Calculated properties

## Si dangling bond (three Si back-bonds) near the interface of SiO2 on Si0.75Ge0.25(001) coherently strained to Si, 0.8 Å into the Si0.75Ge0.25 from interface 2, total charge 0, reaction: Si• + H2O → Si-OH + H
r²SCAN+rVV10 + transition-state theory with a kT/h prefactor results
remark: one path at one site in one model; the bonds that change differ from those named; the released atom ends up bonded, not free; the reactants have a lower arrangement; not checked against measurements
log10 of the zero-point-corrected forward rate per second (at 125 °C): 4.4
log10 of the zero-point-corrected forward rate per second (at 400 °C): 8.1

## an O vacancy near the interface of amorphous Al2O3 on amorphous In3GaZn2O8, 0.4 Å into the amorphous In3GaZn2O8 from interface 1, total charge +1, reaction: H in the O vacancy → the vacancy + H on a nearby anion
r²SCAN + transition-state theory with a kT/h prefactor results
remark: one path at one site in one model; not checked against measurements
log10 of the zero-point-corrected forward rate per second (at 125 °C): -8.3
log10 of the zero-point-corrected forward rate per second (at 400 °C): 0.6
log10 of the zero-point-corrected reverse rate per second (at 125 °C): -3.9
log10 of the zero-point-corrected reverse rate per second (at 400 °C): 3.2

## near-interface regular oxygen atom, a-Al2O3 on a-InGaZnO4, 1.4 Å into the amorphous Al2O3 from interface 2, total charge +1, reaction: among the atoms of O-H, a step that breaks In-O, In-O, In-O, Zn-O, O-Al, O-H, Al-O and Al-O and forms In-O, In-O, In-O, O-Al, O-Al and O-H
r²SCAN + transition-state theory with a kT/h prefactor results
remark: one path at one site in one model; a more direct path may be much lower; may include a change elsewhere in the stack; an end point may not be fully relaxed; not checked against measurements
log10 of the zero-point-corrected forward rate per second (at 125 °C): -9.3
log10 of the zero-point-corrected forward rate per second (at 400 °C): 0.0

## threefold-coordinated Si atom bonded to two Si and one O, close to the interface of HfO2/SiO2 on Si(001), 0.6 Å into the Si from interface 1, the upper (001) face of Si against SiO2, total charge 0, reaction: Si• + H2S → Si-SH + H
LC-ωPBE + transition-state theory with a kT/h prefactor results
remark: one path at one site in one model; the released atom ends up bonded, not free; more than one step, with one saddle converged; not checked against measurements
log10 of the zero-point-corrected forward rate per second (at 125 °C): 7.8
log10 of the zero-point-corrected forward rate per second (at 400 °C): 10.1
log10 of the zero-point-corrected reverse rate per second (at 125 °C): -6.2
log10 of the zero-point-corrected reverse rate per second (at 400 °C): 1.9